Within PBEsol, Ga4HfO8 (space group C2/m) is found to have an energy of formation of -2.3 eV/atom.